First-principles data

Within r2SCAN on HSE06 geometries, Si on the Hf site neighboring an O-site vacancy in ordered Hf0.5Zr0.5O2 (No. 7) (polar orthorhombic phase, Hf and Zr in alternate (001) planes, charge -1, spin 1/2, on the O site with 2 Hf and 1 Zr at a mean 2.11 Å, about C1 symmetry, nucleus: O with 2 Zr at 2.07 to 2.12 Å and 1 Hf at 2.13 Å, 2.77 Å from the atom with the most spin) (remark: in a test radical the isotropic part was over 25% off the all-electron value) is found to have an isotropic ¹⁷O hyperfine constant A_iso of -29.4 MHz and a ¹⁷O anisotropic hfi parameter (A∥ − a)/2 of -3.09 MHz.

Within DD-PBE0 on HSE06 geometries, Ge on the Zr site neighboring Ge on the Zr site in monoclinic zirconia (charge +1, spin 1/2, about Ci symmetry, nucleus: O with 1 Ge at 1.85 Å and 2 Zr at 2.26 to 2.73 Å, with the most spin, mean of 2 alike) is found to have an isotropic ¹⁷O hyperfine constant A_iso of -87.2 MHz, a ¹⁷O anisotropic hfi parameter (A∥ − a)/2 of -77.6 MHz, a ¹⁷O quadrupole coupling constant of 7.29 MHz and a site spin magnetisation (Voronoi-cell integration) of 0.482 electrons.

Within r2SCAN on HSE06 geometries, C on O's site next to Nb on Hf's site in monoclinic HfO2 (P21/c) (charge +2, spin 1/2, on the O site with 3 Hf at a mean 2.08 Å, about C1 symmetry, nucleus: O with 1 Nb at 2.13 Å and 3 Hf at 2.13 to 2.33 Å, 2.76 Å from the atom with the most spin) (remark: in a test radical the isotropic part was over 25% off the all-electron value) is found to have an isotropic ¹⁷O hyperfine constant A_iso of -6.32 MHz and a ¹⁷O anisotropic hfi parameter (A∥ − a)/2 of -2.90 MHz.

Within DD-PBE0 on HSE06 geometries, Pt on the Mg site in rock-salt magnesium oxide (charge 0, spin 1, about Oh symmetry, nucleus: O with 5 Mg at 2.02 to 2.12 Å and 1 Pt at 2.23 Å, 2.23 Å from the atom with the most spin, mean of 6 alike) is found to have an isotropic ¹⁷O hyperfine constant A_iso of -38.5 MHz, a ¹⁷O anisotropic hfi parameter (A∥ − a)/2 of -9.05 MHz, a ¹⁷O quadrupole coupling constant of -2.84 MHz and a site spin magnetisation (Voronoi-cell integration) of 0.099 electrons.

Re on the Ti site in antiferrodistortive strontium titanate (charge +2, spin 1/2, about C1 symmetry, nucleus: O with 1 Re at 1.96 Å, 1 Ti at 1.99 Å and 2 Sr at 2.73 to 2.80 Å, 1.96 Å from the atom with the most spin) was studied in DFT-HSE06 (remark: some of the distortion may be the host's own), where its isotropic ¹⁷O hyperfine constant A_iso equals -1.79 MHz, its ¹⁷O anisotropic hfi parameter (A∥ − a)/2 equals -9.34 MHz, its ¹⁷O quadrupole coupling constant equals -3.07 MHz, its η equals 0.39, its site spin magnetisation (Voronoi-cell integration) equals 0.062 electrons and its atomic p spin population ρ_p (PAW sphere) equals 0.036 electrons.

Within DFT-HSE06, Ni on Al's site in α-Al2O3 (R-3c) (charge -2, spin 1/2, about C1 symmetry, nucleus: O with 3 Al at 1.78 to 1.87 Å, 2.37 Å from the atom with the most spin) is found to have an isotropic ¹⁷O hyperfine constant A_iso of -3.90 MHz, a ¹⁷O anisotropic hfi parameter (A∥ − a)/2 of -1.71 MHz, a ¹⁷O quadrupole coupling constant of 3.08 MHz, a η of 0.53, a site spin magnetisation (Voronoi-cell integration) of 0.004 electrons and an atomic p spin population ρ_p (PAW sphere) of 0.004 electrons.

Within r2SCAN on HSE06 geometries, Sn on the Hf site in zircon-type hafnium silicate (charge -1, spin 1/2, about D2d symmetry, nucleus: O with 1 Si at 1.61 Å, 1 Hf at 2.17 Å and 1 Sn at 2.20 Å, 2.2 Å from the atom with the most spin, mean of 4 alike) (remark: this charge is never the stable one; in a test radical the isotropic part was over 25% off the all-electron value) is found to have an isotropic ¹⁷O hyperfine constant A_iso of -106 MHz and a ¹⁷O anisotropic hfi parameter (A∥ − a)/2 of -9.89 MHz.

Within r2SCAN on HSE06 geometries, Ti on Ga's site in beta-Ga2O3 (C2/m) (charge 0, spin 1/2, on the Ga site with 6 O at a mean 2.00 Å, about Cs symmetry, nucleus: O with 2 Ga at 1.84 Å and 1 Ti at 1.96 Å, 1.96 Å from the atom with the most spin) (remark: in a test radical the isotropic part was over 25% off the all-electron value) is found to have an isotropic ¹⁷O hyperfine constant A_iso of 5.22 MHz and a ¹⁷O anisotropic hfi parameter (A∥ − a)/2 of 0.61 MHz.

Within r2SCAN on HSE06 geometries, N on the O site neighboring Zr on the Si site in alpha-quartz silica (charge +2, spin 1/2, about C1 symmetry, nucleus: O with 1 N at 1.32 Å, 1 Si at 1.74 Å and 1 Zr at 2.89 Å, 1.32 Å from the atom with the most spin) (remark: in a test radical the isotropic part was over 25% off the all-electron value) is found to have an isotropic ¹⁷O hyperfine constant A_iso of -47.2 MHz and a ¹⁷O anisotropic hfi parameter (A∥ − a)/2 of -51.1 MHz.

F on the O site neighboring Ge on the La site in hexagonal lanthanum oxide (No. 164) (charge -1, spin 1/2, on the O site with 4 La at a mean 2.39 Å, about C1 symmetry, nucleus: O with 1 Ge at 1.93 Å and 3 La at 2.37 to 2.56 Å, 1.93 Å from the atom with the most spin) was studied in DD-PBE0 on HSE06 geometries (remark: this charge is never the stable one), where its isotropic ¹⁷O hyperfine constant A_iso equals -7.80 MHz, its ¹⁷O anisotropic hfi parameter (A∥ − a)/2 equals -10.3 MHz, its ¹⁷O quadrupole coupling constant equals -2.65 MHz and its site spin magnetisation (Voronoi-cell integration) equals 0.074 electrons.

Co on the Y site in cubic yttrium oxide (No. 206) (charge -2, spin 1, on the Y site with 6 O at a mean 2.28 Å, about C1 symmetry, nucleus: O with 1 Co at 2.09 Å and 3 Y at 2.22 to 2.29 Å, 2.09 Å from the atom with the most spin) was studied in r2SCAN on HSE06 geometries (remark: in a test radical the isotropic part was over 25% off the all-electron value), where its isotropic ¹⁷O hyperfine constant A_iso equals -9.86 MHz and its ¹⁷O anisotropic hfi parameter (A∥ − a)/2 equals -2.04 MHz.